First-principles data

1. beta-gallium(III) oxide (space group C2/m), S–Si defect pair (S(O)–Si(Ga)): hybrid DFT (HSE06) defect magnetic moment μ in the q = +3 state 0 μ_B, defect magnetic moment μ in the q = +1 state 0 μ_B
2. (0 1 1) AgInSbS4 surface (space group Imma), outermost layer a half layer of In, subsurface Ag: DFT (r2SCAN) mean tensile surface stress (τ11 + τ22)/2 0.2 N/m
3. TiRhPt2 (space group P4/mmm): DFT (r2SCAN) atomic volume 14.6 Å³/atom
4. PdPS (palladium phosphide sulfide) (space group Pbcn), missing S atom (v(S)), under the most favorable growth conditions for the defect: r2SCAN+rVV10 with HSE06 band edges (remark: further charges may be stable) formation energy (charge 0, Fermi level at VBM) 2.26 eV, formation energy (charge -2, Fermi level at VBM) 5.98 eV
5. NiSn(SO4)2 (space group C2/m), (100) surface, ending in half a plane of O over O: r2SCAN+U energy of the lowest unoccupied surface state below the CBM 0.64 eV, mean tensile surface stress (τ11 + τ22)/2 0.1 N/m
6. Ga2Ge2O7 (space group P21/c), (100) surface, ending in O over Ga: DFT (r2SCAN) height of occupied surface states above the valence-band maximum (VBM) 0.29 eV, mean tensile surface stress (τ11 + τ22)/2 1.5 N/m
7. (1 1 0) AgCd2InS4 surface (space group I-42m), outermost layer Cd2S2, subsurface AgInS2, from the bulk band edges: r2SCAN+rVV10 valence band maximum below the vacuum level 6.11 eV
8. (1 0 3) kesterite Cu2BeSnSe4 surface, outermost layer a half layer of Sn, subsurface Se, from the bulk band edges: DFT (r2SCAN) EA 4.68 eV
9. AuRhS2 (space group R-3m), (11-20) surface, ending in AuRhS2 over AuRhS2: DFT (r2SCAN) specific surface energy 0.90 J m-2
10. Co2B (dicobalt boride) (space group I4/mcm), Cu in dilute solid solution: DFT (r2SCAN) (remark: it replaces Co; with a chemical potential of 0.0 eV for the replaced atom) solution enthalpy referenced to the pure solute element 0.74 eV
11. (1 1 1) CsCl-type ScCd surface, outermost layer a half layer of Cd, subsurface Sc: DFT (r2SCAN) vertical relaxation of surface cadmium (negative towards the centre of the slab) -0.27 Å
12. Rb2Mo2O5(C2O4)2·2H2O (space group P21/c): r2SCAN+rVV10 energy above hull (E_hull) 45 meV/atom, crystal binding energy relative to isolated atoms 5.17 eV atom⁻¹, density 3.06 g/cc
13. P2N6H10S (space group P21/c), hole trapped by its own lattice distortion: r2SCAN+rVV10 energy gain upon self-trapping 0.57 eV, height of the level above the top of the valence band 1.59 eV, energy cost of the lattice distortion 0.93 eV
14. (11-20) MgCd4Se5 surface (space group R3m), outermost layer MgCd4Se5, subsurface MgCd4Se5: r2SCAN+rVV10 specific surface energy 0.50 J m-2
15. (1 0 0) double perovskite strontium aluminum tantalate surface, outermost layer AlTaO4, subsurface Sr2O2 and, on the other side, outermost layer Sr2O2, subsurface AlTaO4: DFT (r2SCAN) mean surface excess energy per unit area 1.43 J m-2, height of occupied surface states above the valence-band maximum (VBM) 0.88 eV, mean direction-averaged surface stress (tensile positive) 3.0 N/m
16. Ba6SnNb4O18 (space group R-3m), Sn on Nb's site, site 6c at 0 0 0.28: r2SCAN with HSE06 band edges (remark: further charges may be stable) full width at half maximum of the emission band at 300 K for electron capture at charge 0 0.67 eV
17. Sr2Cu2ZnO2S2 (space group I4/mmm), neutral S vacancy, S-rich: DFT (r2SCAN) defect formation energy without geometry optimisation 3.73 eV, Δμ_tot 0.0 μ_B
18. (1 0 0) K2SrIn7 surface (space group Cmcm), outermost layer K2SrIn7, subsurface K2SrIn7: DFT (r2SCAN) E_vac − EF 3.37 eV
19. monoclinic ZrO2 (space group P21/c), N on O's site next to N on O's site: hybrid DFT (HSE06) (remark: N_O–N_O(+6) may not be converged; shallow levels aren't counted) highest stable charge state q_max 6 e
20. Ba3As2P4O16 (space group C2/c), C on O's site, site 8f at 0.16 0.43 0.34: r2SCAN with HSE06 band edges emission linewidth at 300 K for hole capture by the -1 charge state 0.84 eV
21. Cd2ZnSe2S (space group Cmc21), In on the Cd site (In(Cd)): DD-RSH-CAM transition level ε(+1/0) measured from the VBM 2.56 eV, transition level ε(+1/0) measured down from the CBM 0.02 eV
22. CoCrO4 (cobalt chromate) (space group Cmcm), neutral missing Cr atom (v(Cr)), Cr-rich chemical potentials: r2SCAN+U Δμ_tot 2 μ_B
23. Y4Si2O7S3 (space group I41/amd), S-on-O antisite (S(O)), 8e site at (0, 0.25, 0.15), most favorable growth conditions for the defect: r2SCAN with HSE06 band edges formation energy (charge 0, Fermi level at VBM) 1.95 eV, formation energy (charge -1, Fermi level at VBM) 5.67 eV, formation energy (charge -2, Fermi level at VBM) 8.65 eV
24. NixCa1−xNb2O6 (x = 0.75) (space group Pbcn), disordered solid solution: r2SCAN+U mean nearest-neighbor Ni–O bond distance 2.09 Å, mean nearest-neighbor Ca–O bond distance 2.28 Å